Computed values

transition-state theory on HSE06-D3(BJ)//r2SCAN+rVV10 run on methylated a-SiO₂ (SiOCH model) with 2.8 Si-CH₃ and 1.4 OH per nm², reaction O-H* + Ru(tmm)(CO)3 → O-Ru(CO)3(tmm·H)* (Ru(tmm)(CO)3 = tricarbonyl(trimethylenemethane)ruthenium) at a full inhibitor layer of (3-aminopropyl)triethoxysilane (bound by APTES + H* → SiC7H18NO2* + C2H6O; 0.7 per nm²), lateral cell area 1.45 nm², under 10 Pa of gas (remark: not checked against measurements; one patch of a glass that a learned potential made; the product can fall back, so it assumes a further step that takes 1 s; the slab may have a lower form; with estimated vibrations) finished: log10 of the net rate per site in s⁻¹ at 150 °C, ignoring competing reactions = -14.5, log10 of the net rate per site in s⁻¹ at 250 °C, ignoring competing reactions = -14.4, log10 of the net rate per site in s⁻¹ at 350 °C, ignoring competing reactions = -14.3
transition-state theory on optB88-vdW//r2SCAN+rVV10 run on bare tungsten(110), reaction Hf(NMe2)4 → Hf(NMe2)3* + NMe2* (Hf(NMe2)4 = tetrakis(dimethylamido)hafnium) at a full inhibitor layer of CF3C2H4SH (bound by CF3C2H4SH → C3H4SF3* + ½ H2; 6.1 per nm²), less one molecule per cell,, lateral cell area 1.48 nm², under 10 Pa of gas (remark: not checked against measurements; a surface atom is drawn up, over an unknown barrier; from a constrained structure, not a true saddle; the final products' energy is unknown; the reference layer relaxed to a lower form; with estimated vibrations) finished: log10 of the net rate per site in s⁻¹ at 150 °C, ignoring competing reactions = -56.1, log10 of the net rate per site in s⁻¹ at 250 °C, ignoring competing reactions = -46.8, log10 of the net rate per site in s⁻¹ at 350 °C, ignoring competing reactions = -40.4
transition-state theory on r2SCAN+rVV10 run on bare ruthenium(0001), reaction HfCp2Me2 → C12H15Hf* + H* (by C-H scission; HfCp2Me2 = bis(cyclopentadienyl)dimethylhafnium) at a full inhibitor layer of bis(dimethylamino)dimethylsilane (bound by SiMe2(NMe2)2 → SiC6H17N2* + ½ H2; 1.9 per nm²), less one molecule per cell,, lateral cell area 1.57 nm², under 10 Pa of gas (remark: not checked against measurements; assumes that the H is carried off; with estimated vibrations) finished: log10 of the net rate per site in s⁻¹ at 150 °C, ignoring competing reactions = 4.1, log10 of the net rate per site in s⁻¹ at 250 °C, ignoring competing reactions = 4.1, log10 of the net rate per site in s⁻¹ at 350 °C, ignoring competing reactions = 4.1
transition-state theory on r2SCAN+rVV10 run on (110) face of molybdenum with a half monolayer of atomic oxygen adsorbed in threefold hollow positions (2×1 periodicity), reaction HfCp(NMe2)3 → Hf(NMe2)3* + C5H5* (HfCp(NMe2)3 = (cyclopentadienyl)tris(dimethylamido)hafnium), lateral cell area 1.12 nm², under 10 Pa of gas (remark: this method missed its lab check on sticking probabilities; a higher saddle may lie on the way; crowded by its periodic images; the product can fall back, so it assumes a further step that takes 1 s; the saddle may be that of another motion; with estimated vibrations) finished: log10 of the net rate per site in s⁻¹ at 150 °C, ignoring competing reactions = 0.2, log10 of the net rate per site in s⁻¹ at 250 °C, ignoring competing reactions = 1.4, log10 of the net rate per site in s⁻¹ at 350 °C, ignoring competing reactions = 0.5, log10 of the net rate per site in s⁻¹ at 450 °C, ignoring competing reactions = -0.7
transition-state theory on ωB97M-V//r2SCAN+rVV10 run on a-HfO₂ slab with 6.7 surface OH per nm², reaction Hf(NMe2)4 → HfC8H24N4(H)* (in which the surface's O-H bond parts, with what it took from the surface in brackets; Hf(NMe2)4 = tetrakis(dimethylamido)hafnium) at a full inhibitor layer of 1-hexyne (bound by BuCCH + OH* → C6H9* + H2O; 5.0 per nm²), lateral cell area 1.19 nm², under 10 Pa of gas (remark: not checked against measurements; a higher saddle may lie on the way; a product has no bond to the surface, and might desorb; an unconfirmed saddle; one patch of a glass that a learned potential made; the inhibitors move aside, over an unknown barrier; the product can fall back, so it assumes a further step that takes 1 s; with estimated vibrations) finished: log10 of the net rate per site in s⁻¹ at 150 °C, ignoring competing reactions = -40.5, log10 of the net rate per site in s⁻¹ at 250 °C, ignoring competing reactions = -36.7, log10 of the net rate per site in s⁻¹ at 350 °C, ignoring competing reactions = -34.2
transition-state theory on HSE06-D3(BJ)//r2SCAN+rVV10 run on hydroxylated hexagonal La₂O₃(0001) (10.0 OH/nm²), reaction MoO2Cl2 → MoO2Cl* + Cl* at a full inhibitor layer of aniline (bound by aniline + OH* → C6H6N* + H2O; 3.3 per nm²), lateral cell area 1.20 nm², under 10 Pa of gas (remark: not checked against measurements; from a constrained structure, not a true saddle; other bonds change too; the constraint may raise the top; the product can fall back, so it assumes a further step that takes 1 s; the slab has a lower form; the surface has many forms, and lower ones may exist; with estimated vibrations) finished: log10 of the net rate per site in s⁻¹ at 250 °C, ignoring competing reactions = -0.3, log10 of the net rate per site in s⁻¹ at 400 °C, ignoring competing reactions = -3.3, log10 of the net rate per site in s⁻¹ at 550 °C, ignoring competing reactions = -5.3
transition-state theory on rev-vdW-DF2//r2SCAN+rVV10 run on bare Rh(111), reaction MoO2Cl2 → MoO2Cl* + Cl* at a full inhibitor layer of butanethiol (bound by BuSH → C4H9S* + ½ H2; 7.0 per nm²), 0.99 nm² cell, gas at 10 Pa (remark: not checked against measurements; a product has no bond to the surface, and might desorb; an inhibitor lifts off the surface, over an unknown barrier; an unconfirmed saddle; includes a rearrangement of the surface; its electronic state is in doubt; r2SCAN+rVV10's magnetism here may be an artefact; the inhibitors move aside, over an unknown barrier; the product can fall back, so it assumes a further step that takes 1 s; with estimated vibrations) finished: log10 of the net rate per site in s⁻¹ at 250 °C, ignoring competing reactions = -14.7, log10 of the net rate per site in s⁻¹ at 400 °C, ignoring competing reactions = -14.3, log10 of the net rate per site in s⁻¹ at 550 °C, ignoring competing reactions = -14.1
transition-state theory on r2SCAN+rVV10 run on disordered RuO₂/Ru(0001) with 3.8 OH nm⁻², a stand-in for ruthenium's native oxide, reaction Ru(acac)3 → C15H20O6Ru* + H* (by C-H scission; Ru(acac)3 = tris(acetylacetonato)ruthenium), lateral cell area 1.57 nm², under 10 Pa of gas (remark: this method missed its lab check on sticking probabilities; a by-product's leaving isn't counted; a product has no bond to the surface, and might desorb; one patch of a glass that a learned potential made; the product can fall back, so it assumes a further step that takes 1 s; with estimated vibrations) finished: log10 of the net rate per site in s⁻¹ at 150 °C, ignoring competing reactions = -7.2, log10 of the net rate per site in s⁻¹ at 250 °C, ignoring competing reactions = -6.4, log10 of the net rate per site in s⁻¹ at 350 °C, ignoring competing reactions = -8.0, log10 of the net rate per site in s⁻¹ at 450 °C, ignoring competing reactions = -9.3
transition-state theory on rev-vdW-DF2//r2SCAN+rVV10 run on bare W-terminated (0001) surface of WC, reaction Mo(CO)6 → MoC4O4* + CO* + CO*, lateral cell area 0.88 nm², under 10 Pa of gas (remark: this method missed its lab check on sticking probabilities; a higher saddle may lie on the way; an upper limit; no saddle was found; other bonds change too) finished: log10 of the net rate per site in s⁻¹ at 150 °C, ignoring competing reactions = 4.2, log10 of the net rate per site in s⁻¹ at 250 °C, ignoring competing reactions = 4.2, log10 of the net rate per site in s⁻¹ at 350 °C, ignoring competing reactions = 4.1, log10 of the net rate per site in s⁻¹ at 450 °C, ignoring competing reactions = 4.1
transition-state theory on HSE06-D3(BJ)//r2SCAN+rVV10 run on Si-H/NH-terminated β-Si₃N₄(0001) (6.0 and 6.0 nm⁻², respectively), reaction Ru(tmm)(CO)3 → Ru(tmm)(CO)2* + CO (Ru(tmm)(CO)3 = tricarbonyl(trimethylenemethane)ruthenium), lateral cell area 1.50 nm², under 10 Pa of gas (remark: r2SCAN+rVV10 missed its lab check on sticking probabilities; from a constrained structure, not a true saddle; with estimated vibrations) finished: log10 of the net rate per site in s⁻¹ at 150 °C, ignoring competing reactions = -12.9, log10 of the net rate per site in s⁻¹ at 250 °C, ignoring competing reactions = -10.8, log10 of the net rate per site in s⁻¹ at 350 °C, ignoring competing reactions = -9.3, log10 of the net rate per site in s⁻¹ at 450 °C, ignoring competing reactions = -8.2
transition-state theory on r2SCAN+rVV10 run on bare C54-phase TiSi₂(001), reaction [C2H3O2]* + Hf(NMe2)4 → NMe2* + [C2H3O2]Hf(NMe2)3* (Hf(NMe2)4 = tetrakis(dimethylamido)hafnium) at a full inhibitor layer of acetic acid (bound by AcOH → C2H3O2* + H*; 3.2 per nm²), less one molecule per cell,, lateral cell area 1.57 nm², under 10 Pa of gas (remark: not checked against measurements; an unconfirmed saddle; the product can fall back, so it assumes a further step that takes 1 s; the slab has a lower form; with estimated vibrations) finished: log10 of the net rate per site in s⁻¹ at 150 °C, ignoring competing reactions = -11.9, log10 of the net rate per site in s⁻¹ at 250 °C, ignoring competing reactions = -9.3
transition-state theory on r2SCAN+rVV10 run on bare copper(111), reaction [C7H7N]H* + Ru(EtCp)2 → [C7H7N]Ru(EtCp)* + EtCpH (Ru(EtCp)2 = bis(ethylcyclopentadienyl)ruthenium) at a full inhibitor layer of p-toluidine (bound by toluidine → C7H8N* + ½ H2; 4.0 per nm²), less one molecule per cell,, lateral cell area 1.48 nm², under 10 Pa of gas (remark: not checked against measurements; a lower path may exist; a spectator ligand has slipped on or left its metal; with estimated vibrations) finished: log10 of the net rate per site in s⁻¹ at 150 °C, ignoring competing reactions = -19.1, log10 of the net rate per site in s⁻¹ at 250 °C, ignoring competing reactions = -15.6, log10 of the net rate per site in s⁻¹ at 350 °C, ignoring competing reactions = -13.1
transition-state theory on r2SCAN+rVV10 run on hydroxylated monoclinic ZrO2(-111), with 4.5 bridging OH per nm², carrying the product of O-H* + Ru(dmpd)2 → O-Ru(dmpd)* + Hdmpd, reaction Ru(dmpd)* + H2 → RuH(dmpd)* + H* (with that H on an atom that held the fragment), lateral cell area 1.33 nm², under 10 Pa of gas (remark: not checked against measurements; includes a rearrangement of the surface; the precursor's own reaction is doubtful; the product can fall back, so it assumes a further step that takes 1 s) finished: log10 of the net rate per site in s⁻¹ at 150 °C, ignoring competing reactions = -6.9, log10 of the net rate per site in s⁻¹ at 250 °C, ignoring competing reactions = -7.6, log10 of the net rate per site in s⁻¹ at 350 °C, ignoring competing reactions = -8.0, log10 of the net rate per site in s⁻¹ at 450 °C, ignoring competing reactions = -8.4
transition-state theory on optB88-vdW//r2SCAN+rVV10 run on a-Al₂O₃ slab with 7.2 surface OH per nm², reaction O-[C3H9Si]* + InCp → O-In* + [C3H9Si]C5H5 (InCp = (cyclopentadienyl)indium) at a full inhibitor layer of (dimethylamino)trimethylsilane (bound by SiMe3(NMe2) + H* → SiC3H9* + C2H7N; 2.7 per nm²), less one molecule per cell,, lateral cell area 1.11 nm², under 10 Pa of gas (remark: not checked against measurements; one patch of a glass that a learned potential made; the slab has a lower form; with estimated vibrations) finished: log10 of the net rate per site in s⁻¹ at 150 °C, ignoring competing reactions = -16.4, log10 of the net rate per site in s⁻¹ at 250 °C, ignoring competing reactions = -13.2, log10 of the net rate per site in s⁻¹ at 350 °C, ignoring competing reactions = -11.0
transition-state theory on optB88-vdW//r2SCAN+rVV10 run on amorphous MoO3 with 4.1 OH per nm² (a model of molybdenum's native oxide), carrying the product of Ru(chd)(CO)3 → Ru(chd)(CO)2* + CO, reaction Ru(chd)(CO)2* + H2 → RuH(CO)2(chd·H)*, 1.46 nm² cell, gas at 10 Pa (remark: not checked against measurements; its electronic state is in doubt; one patch of a glass that a learned potential made; the precursor's own reaction is doubtful; the product can fall back, so it assumes a further step that takes 1 s; with estimated vibrations) finished: log10 of the net rate per site in s⁻¹ at 150 °C, ignoring competing reactions = -8.1, log10 of the net rate per site in s⁻¹ at 250 °C, ignoring competing reactions = -8.5, log10 of the net rate per site in s⁻¹ at 350 °C, ignoring competing reactions = -8.9, log10 of the net rate per site in s⁻¹ at 450 °C, ignoring competing reactions = -9.1
transition-state theory on rev-vdW-DF2//r2SCAN+rVV10 run on clean (100)-oriented TiN surface, reaction [C3H4F3S]* + MoCl5 → Cl* + [C3H4F3S]MoCl4 at a full inhibitor layer of CF3C2H4SH (bound by CF3C2H4SH → C3H4SF3* + ½ H2; 5.6 per nm²), less one molecule per cell,, lateral cell area 1.78 nm², under 10 Pa of gas (remark: not checked against measurements; from a constrained structure, not a true saddle; in the adsorbed product the ligand only bridges to the surface; its electronic state is in doubt; other bonds change too; the top may be a constrained point on the way into the layer; with estimated vibrations) finished: log10 of the net rate per site in s⁻¹ at 250 °C, ignoring competing reactions = -13.3, log10 of the net rate per site in s⁻¹ at 400 °C, ignoring competing reactions = -10.8, log10 of the net rate per site in s⁻¹ at 550 °C, ignoring competing reactions = -9.3